Calculated properties

Compound, Space group, System, Method, Remark, Result
3C-carborundum, #216, "gallium on the silicon site (Ga(Si)), 3C polytype, charge 0, spin 1/2, about C3v symmetry, nucleus: Si with 4 C at 1.88 to 1.89 Å, 3.47 Å from the atom with the most spin, mean of 3 alike", HSE06 hybrid DFT, the isotropic part lacks core polarization, weakest principal silicon-29 hyperfine coupling 6.12 MHz; ²⁹Si principal hyperfine coupling constant (intermediate in magnitude) 6.44 MHz; silicon-29 hyperfine interaction along the principal axis of strongest coupling 6.71 MHz
W, Pm-3n, "A15 structure, in tension along [111], other stresses relaxed", r2SCAN meta-GGA, -, minimum acoustic wave modulus ρv_min² (15% strain in tension) 48.4 GPa
tetragonal P4mm PbZr0.5Ti0.5O3(001) ferroelectric capacitor with Rh(001) electrodes under short-circuit boundary conditions, -, "16 cation planes thick, ending in (Zr,Ti)O2 below and PbO above, ordered alloy, fcc Rh strained to fit the film, single domain", TASK on r2SCAN+rVV10 geometries, "not checked against measurements; the electrode is strained by up to 6.0%; an interface reacted; such voltages were far off in lab checks, mostly with the wrong sign", "built-in voltage Vbi (top minus bottom electron barrier, D = 0) 0.05 V"
ZB AlN containing 12.5% strontium and 12.5% germanium (cation basis), -, "stress-free, one quasi-random Al36Sr6Ge6N48 cell", DFT-LDA, not checked against measurements, E − Ewz 29.9 meV per formula unit
amorphous In-Ga-Zn oxide (In:Ga:Zn = 2:3:1), -, "O atom (bonded to 1 In and 2 Ga; 2.99 Å from the defect) at interstitial H (charge -1; as H on metal; nearest metals Ga at 1.7 Å, Zn at 1.7 Å, Ga at 2.5 Å, In at 3.5 Å and In at 3.6 Å)", HSE06 on r2SCAN geometries, "such values missed their lab check; a learned potential made the glass; usually not the lowest form at this charge; includes a lasting rearrangement of the glass; the sign means little, as η is near 1", ¹⁷O C_Q 4.47 MHz
a-In–Ga–Zn–O with cation ratio In:Ga:Zn = 1:3:6, -, O atom (of those within 4 Å) whose 1s level changes most at an O vacancy (charge +2), r2SCAN ΔSCF, "not checked against measurements; a learned potential made the glass; without the cell's charged background, about 0.2 eV higher per unit of positive charge; some sites aren't minima in HSE06; most sites include a lasting rearrangement of the glass", "site-averaged oxygen 1s core-electron binding energy shift (ΔCEBE) for the 6 sites bonded to 1 gallium and 3 zinc atoms, relative to the oxygen mean in the defect-free film 0.83 eV; average O 1s binding energy shift of the 4 O atoms coordinated by 1 In, 1 Ga and 1 Zn, with respect to the O average in the defect-free film -0.08 eV; average O 1s binding energy shift of the 7 O atoms coordinated by 1 In, 1 Ga and 2 Zn, with respect to the O average in the defect-free film 0.59 eV; site-averaged oxygen 1s core-electron binding energy shift (ΔCEBE) for the 3 sites bonded to 1 indium and 3 zinc atoms, relative to the oxygen mean in the defect-free film 0.10 eV; site-averaged O 1s CLS in 4-fold zinc coordination (3 sites, site BE minus mean O BE in the defect-free film) 0.42 eV"
(101) surface of α-cristobalite SiO2 with 4.9 Q³ silanols/nm², -, "band of the Si-O stretch of OH bonded to Si and Y (one mode per cell) at the reacting site after the step Y-O-H* + HfCl4 → Y-O-HfCl3* + HCl (earlier: YCp3 binds at O-H and loses Cp as CpH, then H2O replaces the grafted group's Cp with OH, releasing CpH (twice)), 1.6 nm² cell", rev-vdW-DF2, "such values missed their lab check in r2SCAN+rVV10; one OH had gained or lost an atom beforehand, which the equation doesn't show; the product may have lower forms", harmonic vibrational wavenumber ν̃ 866 cm-1
C on O's site with added H near the interface of amorphous Al2O3 on β-Ga2O3(-201), -, 3.4 Å into the β-Ga2O3 from interface 1, HSE06 hybrid DFT, one site in one model; a metastable level; the passivant doesn't stay bonded at the defect; includes a wider rearrangement of the stack; an unsure charge correction; this method missed its lab check, defect transition energy (+5/+4) measured upward from the top of the β-Ga2O3 valence band 3.21 eV; defect transition energy (+4/+3) measured upward from the top of the β-Ga2O3 valence band 1.51 eV
biaxially strained (+3.0%) clean Si(001)-(2×1), -, "reaction Sb (adatom) + Si (top layer) → Sb (top layer) + Si (adatom) (an adatom's exchange into the top layer), 2.51 nm² cell", HSE06-D3(BJ)//r2SCAN+rVV10, not checked against measurements; a bare dimer is flat rather than buckled in some state; a structure isn't fully relaxed; its electronic state is in doubt; on this stretched face a flat dimer may be lower, reaction energy (ΔE_rxn) -0.12 eV
CH3CH(CH2)CH3* → CH3C(CH2)CH3* + H* on Al/Cu-terminated η2-CuAl(001) (axes b < c < a), -, -, harmonic transition-state theory on RPBE//rev-vdW-DF2, "the barrier may be too low, as DFT didn't follow the whole path", "log10 k_fwd (s⁻¹) at 200 °C 3.1; log10 k_fwd (s⁻¹) at 300 °C 4.9; log10 k_fwd (s⁻¹) at 400 °C 6.1; 300 °C reverse rate constant per site at unit coverages, log10(k/s⁻¹) 8.5"
GeSe2 glass, -, "reaction Ge-Se + NH3 → Ge-NH2 + H-Se of one molecule with one Ge-Se bond, at one 2.35 Å bond picked as typical, with the attacked Ge bonded to 4 Se, and the leaving Se to 2 Ge at an angle of 107° to the bond, before the molecule comes", r2SCAN+rVV10, a learned potential made the glass, Bader effective charge of the Ge being attacked 0.99 e; net atomic charge of the leaving Se from Bader analysis -0.47 e
antiparallel bilayer of H-WTe2 on PtS2 in AbC AcA stacking, -, "sites lettered from the bottom, anions in capitals, strained to a common lattice", HSE06 on r2SCAN+rVV10 geometries, not checked against measurements, "Ev(K) vs. top-surface vacuum level -4.991 eV; wavefunction weight on layer 1 from the bottom at the valence band edge Ev 0.00 %; wavefunction weight on layer 2 from the bottom at the valence band edge Ev 100 %; conduction band edge position Ec relative to the upper vacuum level, at 0.50 of the way from the zone center to M -4.017 eV; proportion of the conduction-band-edge state localised in layer 1 from the bottom 92 %; proportion of the conduction-band-edge state localised in layer 2 from the bottom 8 %"
zinc-blende ZnSe, F-43m, "B on Se's site, charge -1, 2 unpaired electrons, no free-carrier scattering, 1e20 defects/cm³", HSE06 (partly with r2SCAN force constants) + T-matrix and Boltzmann transport, "the same calculation in r2SCAN missed its lab check on dopants that give free carriers; the defect's scattering is probably a little low; leaves out scattering by the defect's spin or reorientation; from a small supercell, whose images affect the defect strongly", mean inverse phonon lifetime at 0.5 THz from defect-induced force-constant changes alone 0.037 ns⁻¹; mean inverse phonon lifetime at 1 THz from defect-induced force-constant changes alone 0.76 ns⁻¹; mean inverse phonon lifetime at 1.5 THz from defect-induced force-constant changes alone 9.1 ns⁻¹; mean inverse phonon lifetime at 2 THz from defect-induced force-constant changes alone 39 ns⁻¹; mean inverse phonon lifetime at 3 THz from defect-induced force-constant changes alone 42 ns⁻¹
clean (1-102) facet of α-phase Al2O3, -, "ordered monolayer of the carboxylic acid C11H5F17O2 (R-COOH → RCOO* + H*, R = 1H,1H,2H,2H-perfluorodecyl, H* on a surface anion), 2.05 molecules per nm², 1 per cell", r2SCAN+rVV10 on rev-vdW-DF2 geometries, not checked against measurements, monolayer formation energy per molecule from the uncoated substrate and the vapor (negative values favorable) -4.15 eV
β-Si3N4(0001) surface with 6.0 NH2 groups and 6.0 NH groups per nm², -, "etch step (*N)2(*NH)GeF + HCl(g) → (*N)2GeClF···*NH2 (HCl adding across the Ge-N back bond (to *NH); Ge in place of the reacting Si atom), 1.50 nm² cell", HSE06-D3(BJ)//r2SCAN+rVV10 with a CCSD(T) cluster correction, not checked against measurements, reaction energy ΔEr (product relative to isolated reactants) 0.13 eV
indium- and fluorine-doped TiO2 anatase (1 In in place of titanium and 1 F in place of oxygen in 16 formula units), -, "lowest arrangement found, stress-free, space group Pmm2, the ideal anatase cell's axes a ≤ b", DFT-LDA, not checked against measurements; includes local shifts around the defects, "average polar displacement of Ti along a 0.000 Å; average polar displacement of Ti along b 0.000 Å; c component of the average Ti polar displacement 0.017 Å; ionic polarisation (point-charge model, formal valences) 1.8 μC/cm²"
gas-phase dissociation SeH(NEt2) → Se(NEt2) + H, -, -, ωB97M-V//ωB97X-D3(BJ), not checked against measurements, energy required to break the bond at T = 0 K 2.70 eV
single interstitial Ag atom in a-AlN, -, "charge +1, mean over cells", RPA on r2SCAN's orbitals, not checked against measurements; a learned potential made the glass; a lower path may be missing; from 1 of 3 cells, change from r2SCAN in the barrier to migrate 10 Å from the lowest site -0.01 eV
cubic gallium monophosphide, -, "phosphorus on the gallium site (P(Ga)), charge +1, spin 1/2, about C3v symmetry, nucleus: Ga with 4 P at 2.36 Å, 5.87 Å from the atom with the most spin, mean of 3 alike", HSE06 hybrid DFT, the isotropic part lacks core polarization, gallium-69 hyperfine parameter along the principal axis of weakest coupling 35.7 MHz; intermediate-magnitude principal value of the ⁶⁹Ga hyperfine tensor 36.0 MHz; largest-magnitude principal value of the ⁶⁹Ga hyperfine tensor 41.9 MHz
pristine monoclinic ZrO2(-111), -, "O atom (bonded to C and Al, and to Zr of the surface) of intact adsorbed AlMe2(OiPr), coverage 0.75 per nm²", HSE06 ΔSCF on r2SCAN+rVV10 geometries, "its lab check passed, but had no case like this", "O 1s BE (vs. E_vac of the adsorbate-free surface, one-point calibration to experiment) 536.86 eV; ΔBE(O 1s) vs. the substrate peak 1.68 eV"
"F adsorbed on clean Rh(100), coverage 7.0 nm⁻²", -, "removal of one surface atom as RhF3(g), 1.15 nm² cell", RPBE//r2SCAN+rVV10, not checked against measurements; an upper bound, "E_removal (easiest site found, any ligands from the surface) 3.84 eV"
"freestanding Hf0.5Zr0.5O2 membrane with (101) faces and 6 cation layers, derived from the tetragonal P42/nmc polymorph", -, "indexed on a 3.6 × 3.6 × 5.2 Å cell, Hf and Zr in alternate planes, with 2 H2O taken up on each face, doped with 2 N for O and 1 O vacancy per 45 Å² cell, dopants in the second cation layer at the face with the higher vacuum level before doping", PBEsol on r2SCAN+rVV10 geometries, not checked against measurements; includes a lasting rearrangement of the host; sensitive to the arrangement of H, "change with doping in E_vac(high) − E_vac(low), with high and low denoting the faces as ranked before doping -0.99 eV"
quartz-type germanium(IV) oxide, -, "defect pair of yttrium on the germanium site and phosphorus on the germanium site (Y(Ge)–P(Ge)), charge +1, spin 1/2, about C1 symmetry, nucleus: Ge with 4 O at 1.71 to 1.77 Å, 4.04 Å from the atom with the most spin", PBEsol on HSE06 geometries, "a lower, rearranged state exists; the isotropic part lacks core polarization", a_iso(⁷³Ge) 4.28 MHz; ⁷³Ge axial hyperfine parameter b (defined by A∥ = a + 2b) -0.12 MHz
"loss of one H atom from adsorbed CH2N to the Si/Ti-terminated Ti5Si3(0001) surface, leaving HCN* and H*", -, -, optB88-vdW//rev-vdW-DF2, the same calculation in rev-vdW-DF2 missed its lab check; the program warned about an electronic state, reaction barrier measured from the adsorbed reactant 0.49 eV
cubic trinickel silicide, #221, "lithium on the silicon site (Li(Si)), rich limits set by the pure elements or spontaneous vacancies, ignoring other compounds", optB86b-vdW on r2SCAN geometries, not checked against measurements, "defect formation energy of dissolved Li, Ni-rich chemical potentials, bulk Li reference 0.15 eV; defect formation energy of dissolved Li, Si-rich chemical potentials, bulk Li reference 1.95 eV"
HfO2 (polar orthorhombic Pca2₁) doped with Tb on 6.25% of the cation sublattice and charge-balanced by vacancies on 1.56% of O sites, -, "stress-free, one quasi-random Hf30Tb2O63 cell", r2SCAN+rVV10, -, theoretical density 10.339 g cm⁻³; effective polar vibrational mode frequency 303 cm-1
amorphous indium-gallium oxide (1:2 In:Ga), -, "O atom (bonded to 4 Ga; 2.71 Å from the defect) at an O vacancy (charge 0; the missing O was bonded to 1 In and 2 Ga; nearest metals Ga at 1.6 Å, In at 1.7 Å, Ga at 1.9 Å, Ga at 3.0 Å and Ga at 3.4 Å)", r2SCAN meta-GGA, "such values missed their lab check; a learned potential made the glass; the sign means little, as η is near 1", ¹⁷O C_Q -2.52 MHz; EFG asymmetry parameter η 0.96
amorphous InGaZnO4 (cooled at 3 K/ps), -, "O atom (bonded to 2 In and 1 Ga at 1.81 to 2.20 Å), defect-free, quenched sample 6", HSE06 on r2SCAN geometries, such values missed their lab check; a learned potential made the glass, ¹⁷O C_Q 5.74 MHz
Ni solute at the fcc Cu Σ7 (321)[-111] STGB, -, "substituting for Cu, 4.18 solute atoms per nm²", r2SCAN meta-GGA, the solute's site lies off the boundary plane, shortest nickel-copper distance 2.47 Å; net atomic charge of the Ni solute from Bader analysis -0.09 e; expansion normal to the boundary relative to the clean boundary -0.05 Å
hexagonal gallium mononitride, -, "defect pair of the nitrogen self-interstitial and scandium on the gallium site (N(i)–Sc(Ga)), charge +2, spin 1/2, about Cs symmetry, nucleus: Ga with 4 N at 1.89 to 2.04 Å, 2.04 Å from the atom with the most spin, mean of 2 alike", r2SCAN on HSE06 geometries, -, ⁶⁹Ga quadrupole coupling constant 65.1 MHz; Voronoi spin population of the atom 0.034 electrons
amorphous Y2Si2O7, -, "reaction Si-O + HF → Si-F + H-O of one molecule with one Si-O bond, at the bond with the lowest transition state found", r2SCAN+rVV10, "barely checked against measurements; a learned potential made the glass; probably about 0.2 eV too low, to judge by coupled cluster on molecules; the search is unsure in glasses with a metal; the molecule may have easier ways to react; the attacked bond doesn't fully break; includes the molecule's move from another atom, where it may react more easily", ETS − E(lowest state of the molecule beside the bond) 0.23 eV
bare (001) surface of C54-TiSi2, -, "Cl atom (in Cl3Mo; bonded to Mo) of reacted MoCl5 (split into Cl3Mo (on Si and Ti) and 2 × Cl (on Ti)), coverage 0.64 per nm²", RPBE ΔSCF on r2SCAN+rVV10 geometries, "not checked against measurements; the thin slab distorts; the surface is metastable, as it has a lower form; may be in another magnetic state; other products may be lower", ΔBE(Cl 2p3/2) vs. Cl bonded to H in HCl(g) (adsorbate-free surface work function Φ added) -6.32 eV